DFT results

Calculations on Pb2NiWO6 (Fm-3m) with r2SCAN+U yield a n(W 5d) per atom summed over filled states of 3.0, a VBM-referenced center of mass of the occupied W 5d partial DOS of -4.43 eV, a n(O 2p) per atom summed over filled states of 5.0 and a VBM-referenced center of mass of the occupied O 2p partial DOS of -2.43 eV. With r2SCAN+rVV10, we obtain for Ba2CuZrSe5 (Cmc21) a n(Ba 5p) per atom summed over filled states of 6.0, a Ba 5p-band center vs. E_F (occupied states) of -12.42 eV, a n(Cu 3d) per atom summed over filled states of 9.6, a Cu 3d-band center vs. E_F (occupied states) of -2.30 eV, a n(Zr 4d) per atom summed over filled states of 2.6 and a n(Se 4p) per atom summed over filled states of 5.0. Calculations on Ta4Nb5Mo (No. 123) with DFT-r2SCAN yield a n(Ta 5d) per atom summed over filled states of 3.9, a Ta 5d-band center vs. E_F (occupied states) of -1.66 eV, a n(Nb 4d) per atom summed over filled states of 4.3, a Nb 4d-band center vs. E_F (occupied states) of -1.77 eV, a n(Mo 4d) per atom summed over filled states of 5.3 and a Mo 4d-band center vs. E_F (occupied states) of -1.86 eV. Calculations on LiTl2LaCl6 (No. 14) with r2SCAN+rVV10 yield a n(Cl 3p) per atom summed over filled states of 5.5 and a VBM-referenced center of mass of the occupied Cl 3p partial DOS of -1.61 eV. With DFT-r2SCAN, we obtain for Sr2Pt3 (No. 64) a n(Pt 5d) per atom summed over filled states of 9.3 and a Pt 5d-band center vs. E_F (occupied states) of -3.02 eV. With DFT-r2SCAN, we obtain for Cu4Zn3Al2 (No. 164) a n(Cu 3d) per atom summed over filled states of 9.8, a Cu 3d-band center vs. E_F (occupied states) of -4.03 eV, a n(Zn 3d) per atom summed over filled states of 10, a Zn 3d-band center vs. E_F (occupied states) of -8.19 eV, a n(Al 3p) per atom summed over filled states of 3.2 and an Al 3p-band center vs. E_F (occupied states) of -4.33 eV. With DFT-r2SCAN, we obtain for inverse spinel Ni2FeS4 (No. 74) a n(Ni 3d) per atom summed over filled states of 8.6, a Ni 3d-band center vs. E_F (occupied states) of -2.48 eV, a n(Fe 3d) per atom summed over filled states of 6.6, a Fe 3d-band center vs. E_F (occupied states) of -2.51 eV, a n(S 3p) per atom summed over filled states of 4.5 and a S 3p-band center vs. E_F (occupied states) of -4.49 eV. Calculations on La2MnFe2 (C2/m) with DFT-r2SCAN yield a n(La 5d) per atom summed over filled states of 2.6, a La 5d-band center vs. E_F (occupied states) of -1.66 eV, a n(La 4f) per atom summed over filled states of 0.2, a La 4f-band center vs. E_F (occupied states) of -1.18 eV, a n(Mn 3d) per atom summed over filled states of 5.6 and a Mn 3d-band center vs. E_F (occupied states) of -2.60 eV. With DFT-r2SCAN, we obtain for TiNbInC (No. 187) a n(Ti 3d) per atom summed over filled states of 2.8, a Ti 3d-band center vs. E_F (occupied states) of -2.49 eV, a n(Nb 4d) per atom summed over filled states of 4.1, a Nb 4d-band center vs. E_F (occupied states) of -2.88 eV, a n(In 5s) per atom summed over filled states of 1.1 and an In 5s-band center vs. E_F (occupied states) of -5.74 eV. Calculations on Sc4MnRu3 (No. 139) with DFT-r2SCAN yield a n(Sc 3d) per atom summed over filled states of 1.9, a Sc 3d-band center vs. E_F (occupied states) of -1.85 eV, a n(Mn 3d) per atom summed over filled states of 5.5, a Mn 3d-band center vs. E_F (occupied states) of -3.33 eV, a n(Ru 4d) per atom summed over filled states of 7.6 and a Ru 4d-band center vs. E_F (occupied states) of -1.83 eV. Calculations on Tl3Sc(AsO4)2 (P-3m1) with DFT-r2SCAN yield a n(Tl 6s) per atom summed over filled states of 1.9, a VBM-referenced center of mass of the occupied Tl 6s partial DOS of -2.56 eV, a n(Tl 6p) per atom summed over filled states of 0.5, a VBM-referenced center of mass of the occupied Tl 6p partial DOS of -2.75 eV, a n(Sc 3d) per atom summed over filled states of 1.2 and a VBM-referenced center of mass of the occupied Sc 3d partial DOS of -3.37 eV. With DFT-r2SCAN, we obtain for Ca2Zn3AlGe4 (No. 115) a n(Zn 3d) per atom summed over filled states of 9.9, a Zn 3d-band center vs. E_F (occupied states) of -8.13 eV, a n(Al 3p) per atom summed over filled states of 2.2, an Al 3p-band center vs. E_F (occupied states) of -5.25 eV, a n(Ge 4s) per atom summed over filled states of 1.6 and a Ge 4s-band center vs. E_F (occupied states) of -8.96 eV. Calculations on CHO (No. 2) with r2SCAN+rVV10 yield a n(C 2p) per atom summed over filled states of 2.4, a VBM-referenced center of mass of the occupied C 2p partial DOS of -4.83 eV, a n(H 1s) per atom summed over filled states of 0.4, a VBM-referenced center of mass of the occupied H 1s partial DOS of -6.57 eV, a n(O 2p) per atom summed over filled states of 4.7 and a VBM-referenced center of mass of the occupied O 2p partial DOS of -3.48 eV. With r2SCAN+rVV10, we obtain for C5H6N4O5 (P21/c) a n(C 2p) per atom summed over filled states of 2.7, a VBM-referenced center of mass of the occupied C 2p partial DOS of -5.11 eV, a n(H 1s) per atom summed over filled states of 0.6, a VBM-referenced center of mass of the occupied H 1s partial DOS of -6.66 eV, a n(O 2p) per atom summed over filled states of 4.5 and a VBM-referenced center of mass of the occupied O 2p partial DOS of -3.14 eV. Calculations on Mg2Ag7In2 (No. 44) with DFT-r2SCAN yield a n(Ag 4d) per atom summed over filled states of 9.8, an Ag 4d-band center vs. E_F (occupied states) of -5.03 eV, a n(In 5s) per atom summed over filled states of 1.5, an In 5s-band center vs. E_F (occupied states) of -5.79 eV, a n(In 5p) per atom summed over filled states of 2.9 and an In 5p-band center vs. E_F (occupied states) of -2.81 eV. Calculations on Fe3B4 (No. 71) with DFT-r2SCAN yield a n(Fe 3d) per atom summed over filled states of 6.8, a Fe 3d-band center vs. E_F (occupied states) of -3.01 eV, a n(B 2p) per atom summed over filled states of 2.7 and a B 2p-band center vs. E_F (occupied states) of -6.14 eV. Calculations on Sr3Au4 (No. 148) with DFT-r2SCAN yield a n(Au 5d) per atom summed over filled states of 9.9 and an Au 5d-band center vs. E_F (occupied states) of -4.61 eV. With DFT-r2SCAN, we obtain for CaLa2Sn9 (No. 123) a n(La 5d) per atom summed over filled states of 2.4, a La 5d-band center vs. E_F (occupied states) of -2.95 eV, a n(La 4f) per atom summed over filled states of 0.2, a La 4f-band center vs. E_F (occupied states) of -1.25 eV, a n(Sn 5s) per atom summed over filled states of 1.6 and a Sn 5s-band center vs. E_F (occupied states) of -7.04 eV. Calculations on La5Ru3Ga2 (No. 199) with DFT-r2SCAN yield a n(La 5d) per atom summed over filled states of 2.2, a La 5d-band center vs. E_F (occupied states) of -1.99 eV, a n(La 4f) per atom summed over filled states of 0.2, a La 4f-band center vs. E_F (occupied states) of -1.51 eV, a n(Ru 4d) per atom summed over filled states of 7.4 and a Ru 4d-band center vs. E_F (occupied states) of -2.00 eV. Calculations on Ba3AsS (No. 11) with r2SCAN+rVV10 yield a n(Ba 5p) per atom summed over filled states of 6.0, a Ba 5p-band center vs. E_F (occupied states) of -14.25 eV, a n(As 4s) per atom summed over filled states of 1.8, an As 4s-band center vs. E_F (occupied states) of -9.69 eV, a n(As 4p) per atom summed over filled states of 5.0 and an As 4p-band center vs. E_F (occupied states) of -1.75 eV. With r2SCAN+rVV10, we obtain for La6Bi3SbSe2 (No. 12) a n(La 5d) per atom summed over filled states of 2.0, a n(La 4f) per atom summed over filled states of 0.2, a La 4f-band center vs. E_F (occupied states) of -1.92 eV, a n(Bi 6s) per atom summed over filled states of 1.6, a Bi 6s-band center vs. E_F (occupied states) of -10.77 eV and a n(Bi 6p) per atom summed over filled states of 3.7. With DFT-r2SCAN, we obtain for Ag5AuGa2 (No. 71) a n(Ag 4d) per atom summed over filled states of 9.8, an Ag 4d-band center vs. E_F (occupied states) of -5.09 eV, a n(Au 5d) per atom summed over filled states of 9.7, an Au 5d-band center vs. E_F (occupied states) of -4.53 eV, a n(Ga 4s) per atom summed over filled states of 1.4 and a Ga 4s-band center vs. E_F (occupied states) of -6.44 eV. Calculations on Sc5Se8 (No. 12) with r2SCAN+rVV10 yield a n(Sc 3d) per atom summed over filled states of 1.7, a n(Se 4p) per atom summed over filled states of 4.7 and a Se 4p-band center vs. E_F (occupied states) of -1.90 eV. Calculations on LaRhF7 (No. 14) with DFT-r2SCAN yield a n(La 5d) per atom summed over filled states of 0.9, a VBM-referenced center of mass of the occupied La 5d partial DOS of -3.91 eV, a n(La 4f) per atom summed over filled states of 0.2, a VBM-referenced center of mass of the occupied La 4f partial DOS of -3.14 eV, a n(Rh 4d) per atom summed over filled states of 6.6 and a VBM-referenced center of mass of the occupied Rh 4d partial DOS of -3.24 eV.